Simulation summary

Formula; Symmetry; Case; Functional; Remark; Surface energy [J/m2]
Ca2LaCu(110) surface; P4mm, no. 99; film 5.1 angstroms in thickness; r²SCAN+SOC; doubtful: it includes the strain energy of another functional's geometry; 0.58
PdAu4In(100) surface; C2/m, no. 12; film 4.3 angstroms in thickness; DFT (PBEsol); -; 1.22
RuCo2CuAl4; I4/mmm; (100) surface, 9.8 Å film; DFT (PBEsol); -; 2.26
CsRbTlSb(100) surface; Imm2, no. 44; film 6.9 angstroms in thickness; hybrid DFT (HSE06); doubtful: it includes the strain energy of another functional's geometry; 0.27
Ta2Co; I4/mcm; (100) surface, 6.1 Å film; EAM (force field); -; 2.44
Ta3W3Mo2(100) surface; Immm, no. 71; film 8.0 angstroms in thickness; hybrid DFT (HSE06); doubtful: it includes the strain energy of another functional's geometry; 3.93
MgNi2Ga; P4/mmm; (110) surface, 8.3 Å film; MS-PBEl; doubtful: it includes the strain energy of another functional's geometry; 1.20
YRhPO(100) surface; P4/nmm, no. 129; film 3.9 angstroms in thickness; DFT (PBEsol); -; 1.33
Mg6Ir2Ag(0001) surface; P-3m1, no. 164; film 8.5 angstroms in thickness; DFT (PBEsol); -; 1.11
Ti2TaCu6(11-20) surface; P6/mmm, no. 191; film 10.9 angstroms in thickness; DFT (LDA); doubtful: it includes the strain energy of another functional's geometry; 3.00
Mn3Ni; P63/mmc; (0001) surface, 5.9 Å film; DFT (PBEsol); doubtful; 3.28
Y2ZrIr3; P63/mmc; (10-10) surface, 9.8 Å film; hybrid DFT (HSE06); doubtful: it includes the strain energy of another functional's geometry; 1.90
Y2Sb(100) surface; P4/nmm, no. 129; film 11.0 angstroms in thickness; DFT (LDA); doubtful: it includes the strain energy of another functional's geometry; 1.24
Zr8Au(100) surface; I4/mmm, no. 139; film 19.1 angstroms in thickness; DFT (PBEsol); -; 1.90
Ba2Zn2SiSn(11-20) surface; P-6m2, no. 187; film 6.7 angstroms in thickness; DFT (PBEsol); -; 0.82
ScPtGe; Pnma; (001) surface, 14.8 Å film; DFT (r2SCAN); -; 1.81